wurtzite AlN with Ca on 16.7% of the cation sites and Hf on 16.7% of the cation sites, stress-free, one quasi-random Al32Ca8Hf8N48 cell, uniform polarization reversal through the layered hexagonal structure by DFT (PBEsol) (remark: not checked against measurements) → polarization reversal barrier 123.0 meV per formula unit, energy of the polarization-reversed state with respect to the starting state, for a fixed dopant arrangement -14.5 meV per formula unit, P_s along c (ΔP/2) 111.1 μC/cm²
aqueous etch step in which acetic acid breaks the Ga-N bond of the GaN model cluster Ga(OH)2(H2O)-NHGa(OH)2(H2O), 3 further explicit waters, etchant at 1 mol/L, a path on which the metal first binds the new group by PBE0-D3(BJ)/SMD//B3LYP-D4 (remark: this method missed its lab check; the change with temperature is unreliable; the metal has fewer neighbors than in many solids, so may react far more easily than its film; the metal may hold too few waters; ωB97M-V's barriers on metals are below measured ones; forms with a further bridge, which can be much lower, were left out) → log10 of the Eyring rate constant per bond (s⁻¹) at 80 °C and 1 M etchant 6.3
Sb-doped orthorhombic Pbcn HfO2 with 18.8% of cation sites doped and charge-compensating O vacancies on 4.69% of O sites, stress-free, one quasi-random Hf26Sb6O61 cell by r2SCAN+rVV10 (remark: not checked against measurements) → min(a_pc, b_pc, c_pc) 4.984 Å, intermediate pseudo-cubic cell parameter 5.198 Å, longest pseudocubic lattice constant 5.589 Å
aniline adsorbed on clean Cu(111), coverage 1.14 per nm², intact by r2SCAN+rVV10 → total Bader charge summed over the adsorbate atoms, net of nuclear charge 0.05 e, ΔWF on adsorption -1.32 eV
gas-phase ion-pair dissociation e⁻ + GeCl2(NH2) → GeCl(NH2)⁺ + Cl⁻ + e⁻ by B2GP-PLYP-D3(BJ)//ωB97X-D3(BJ) (remark: not checked against measurements) → E_th (thermochemical, 0 K) 7.86 eV
adlayer of Cp on Si-terminated C49-TiSi2(021) (axes a < c < b), 1.36 nm² cell by RPBE//rev-vdW-DF2 (remark: not checked against measurements) → average formation energy per adsorbate at a coverage of 0.7 nm⁻², relative to gas-phase CH4 and H2 6.79 eV, average formation energy per adsorbate at a coverage of 1.5 nm⁻², relative to gas-phase CH4 and H2 6.82 eV, average formation energy per adsorbate at a coverage of 2.2 nm⁻², relative to gas-phase CH4 and H2 6.93 eV, average formation energy per adsorbate at a coverage of 2.9 nm⁻², relative to gas-phase CH4 and H2 6.95 eV, average formation energy per adsorbate at a coverage of 4.4 nm⁻², relative to gas-phase CH4 and H2 7.25 eV, average formation energy per adsorbate at a coverage of 5.2 nm⁻², relative to gas-phase CH4 and H2 7.57 eV
β-Si3N4(0001) with no adsorbed species, band of the wag of CH2 bonded to C and N (2 modes per cell) at the reacting site after the step Hf(NEtMe)4 → Hf(NEtMe)3* + NEtMe*, 1.5 nm² cell by DFT (PBEsol) (remark: not checked against measurements; the product may have lower forms; rough, from few k-points) → integrated IR absorption intensity per cell, summed over both in-plane polarisations 11 km/mol
4H-silicon carbide (P63mc, #186), cadmium-for-silicon substitution, on the 2b site with 4 C neighbours at a mean 1.89 Å, with the pure elements as reservoirs by rev-vdW-DF2 with HSE06 band edges (remark: not converged with the cell's size; not checked against measurements) → ΔH_f (E_F = E_VBM + E_g/2) 5.67 eV, preferred defect charge q with the electron chemical potential at mid-gap -1 e
the reaction RuCl3* → RuCl2* + Cl* on Ru/Si-terminated CsCl-type RuSi(110) by optB88-vdW//rev-vdW-DF2 (remark: the same calculation in rev-vdW-DF2 missed its lab check; the saddle has no imaginary mode on a rigid slab) → E_TS − E_IS, with the adsorbed reactant as initial state 0.35 eV
H/Si0.5Ge0.5(100)-(2×1) with two H per dimer, one on each atom, Br atom (bonded to Hf; one of 4 alike) of intact adsorbed HfBr4, coverage 0.82 per nm² by HSE06 ΔSCF on r2SCAN+rVV10 geometries (remark: its lab check passed, but had no case like this; one random arrangement of the alloy) → E_B(Br 3d5/2) (adsorbate-free surface E_vac = 0, calibrated to one experimental line) 74.41 eV
Si (silicon) (Fd-3m, #227), Cl on an interstitial site at the Frank sessile partial dislocation of interstitial type, Burgers vector 1/3⟨111⟩, line along ⟨110⟩, fault plane (111), core structure: 5/7 ring, with every atom fourfold, one defect per 15.4 Å of line by dielectric-dependent r2SCAN hybrid on r2SCAN geometries (remark: the same calculation in r2SCAN missed its lab check) → E_b to the dislocation (q = +1, E_b > 0 attractive) 2.22 eV
Ir(CH3C(O)CC(CH3)O)(CO)2 adsorbed on Ir(111) precovered with 5.0 O per nm², 1.61 nm² cell by r2SCAN+rVV10//rev-vdW-DF2 (remark: the same calculation in rev-vdW-DF2 missed its lab check on clean surfaces) → E_f (vs. Ir(s), CH4(g), H2O(g), H2(g)) 8.16 eV, shift in adsorption energy vs. the clean surface (positive if weaker) 0.42 eV
gaseous Mo(CO)(NH3), name: ammine(carbonyl)molybdenum by CCSD(T)//ωB97X-D3(BJ) (remark: not checked against measurements) → ionization energy without geometry relaxation 5.68 eV, adiabatic ionisation energy 5.37 eV, vertical electron affinity 0.61 eV, adiabatic electron affinity 0.67 eV, first VDE of the corresponding monoanion 0.65 eV
Mo (110), bare, reaction MoOF4 → MoOF3* + F* at a full inhibitor layer of butanethiol (bound by BuSH → C4H9S* + ½ H2; 5.9 per nm²), 1.54 nm² cell, gas at 10 Pa by transition-state theory on rev-vdW-DF2//r2SCAN+rVV10 (remark: not checked against measurements; from a constrained structure, not a true saddle; its electronic state is in doubt; the inhibitors move aside, over an unknown barrier; the top may be a constrained point on the way into the layer; with estimated vibrations) → log10 of the backward rate constant (s⁻¹) at 400 °C -0.9
amorphous indium-zinc oxide (1:3 In:Zn), O atom (bonded to 1 In and 3 Zn; 2.93 Å from the defect) at an O vacancy (charge 0; the missing O was bonded to 1 In and 3 Zn; nearest metals Zn at 1.7 Å, In at 1.9 Å, Zn at 2.1 Å, Zn at 2.4 Å and Zn at 3.2 Å) by LAK on r2SCAN geometries (remark: such values missed their lab check; a learned potential made the glass; it may ionize in a larger cell) → C_Q (e²qQ/h) of ¹⁷O 1.76 MHz
gas-phase reaction TiCpCl3 → TiCl3 + Cp by a collision-limit estimate on r2SCAN-D4//PBE0-D3(BJ) with Lindemann falloff (remark: not checked against measurements) → log10 of an upper bound on the rate constant in s⁻¹ at 300 °C, in 100 Pa of N2 -9.1